Simulation summary

## Cmc21 MoP2(010) on I4/mcm W5Si3(100)
r2SCAN+rVV10 results
work of separation W<sub>sep</sub>: 2.11 J/m²
shortest interatomic distance across the interface: 2.36 angstrom
ΔΦ (MoP<sub>2</sub> relative to W<sub>5</sub>Si<sub>3</sub>): 0.55 eV

## diamond(001) contacted by PtSn<sub>2</sub>
r2SCAN with HSE06 band edges results
remark: this method failed its lab check
Schottky barrier Φ<sub>n</sub>: 4.50 eV
Schottky barrier Φ<sub>p</sub>: 0.80 eV

## crystalline Hf<sub>3</sub>YC<sub>4</sub> on an a-ZrO<sub>2</sub> substrate, interfacial oxygen 2 nm⁻²
r2SCAN results
remark: a learned potential made the glass; this method failed its lab check
effective work function of the metal on the dielectric: 3.592 eV

## AlN(0001) contacted by LaSe
r2SCAN results
interfacial energy σ: 1.67 J/m²

## Pca21 ZrO2(100) on R-3c RhF3(01-12)
r2SCAN+rVV10 with HSE06 band edges results
valence band step from RhF<sub>3</sub> to ZrO<sub>2</sub>: 0.12 eV
conduction band step from RhF<sub>3</sub> to ZrO<sub>2</sub>: 2.41 eV

## C49-TiSi2 on InAlP2(001)
r2SCAN results
interfacial energy σ: 0.31 J/m²

## C in place of Si at the interface of SiO2 on Si(111), graded model, 1.95×10¹⁴ per cm²
HSE06 results
remark: an idealized interface; this method failed its lab check
E<sub>seg</sub> (from bulk Si): -0.37 eV
electron potential energy step due to the dopant, SiO<sub>2</sub> side minus Si side: -0.04 eV

## Cr(100) on a Hf<sub>3</sub>Te<sub>2</sub>(001) substrate
r2SCAN+rVV10 results
work of separation W<sub>sep</sub>: 1.19 J/m²
shortest interatomic distance across the interface: 2.68 angstrom
ΔΦ (Cr relative to Hf<sub>3</sub>Te<sub>2</sub>): -0.25 eV

## AgInSe<sub>2</sub>(103)/CuInTe<sub>2</sub>(103) stack
r2SCAN+rVV10 with dielectric-dependent hybrid r2SCAN band edges results
remark: not checked against measurements
valence band step from CuInTe<sub>2</sub> to AgInSe<sub>2</sub>: -0.80 eV
conduction band step from CuInTe<sub>2</sub> to AgInSe<sub>2</sub>: -0.53 eV

## monolayer WSSe (Se side down) on Mg(0001)
r2SCAN+rVV10 results
work per unit area to rigidly separate the interface: 0.386 J/m²
interlayer distance: 2.937 angstrom
WF of the contact: 3.918 eV
vacuum-level shift ΔE<sub>vac</sub> upon sheet adsorption: 0.748 eV

## LaRh2 on GaAs(110)
r2SCAN with HSE06 band edges results
remark: this method failed its lab check
Schottky barrier Φ<sub>n</sub>: 0.60 eV
Schottky barrier Φ<sub>p</sub>: 0.63 eV

## Fd-3m ZnGa2O4(100) on Fd-3m Ge(100)
r2SCAN+rVV10 with HSE06 band edges results
valence band step from Ge to ZnGa<sub>2</sub>O<sub>4</sub>: -3.57 eV
conduction band step from Ge to ZnGa<sub>2</sub>O<sub>4</sub>: 0.18 eV

## monoclinic Ga<sub>2</sub>O<sub>3</sub>(100) on an Y<sub>2</sub>GeO<sub>5</sub>(10-1) substrate
r2SCAN+rVV10 results
work of separation W<sub>sep</sub>: 0.83 J/m²
shortest interatomic distance across the interface: 1.95 angstrom
interface dipole: 0.03 eV

## K<sub>2</sub>MgH<sub>4</sub>(001) on a SnF<sub>4</sub>(001) substrate
r2SCAN+rVV10 results
work of separation W<sub>sep</sub>: 0.41 J/m²
shortest interatomic distance across the interface: 2.86 angstrom
interface dipole: -3.56 eV

## Pt(111) on a TaSi<sub>2</sub>(0001) substrate
r2SCAN+rVV10 results
work of separation W<sub>sep</sub>: 5.31 J/m²
shortest interatomic distance across the interface: 2.33 angstrom
ΔΦ (Pt relative to TaSi<sub>2</sub>): 1.62 eV

## InN(10-10)/Si(110) stack
HSE06 results
remark: this method missed its lab check
valence band step from Si to InN: -1.56 eV
conduction band step from Si to InN: -2.01 eV